formula; space group; theory; mass per unit volume [g cm⁻³]; energy above the lowest-energy combination of other phases [meV atom⁻¹]; atomisation energy per atom [eV/atom]
Rb7Br9; P2/m, No. 10; r2SCAN+rVV10; 3.38; 18; 2.93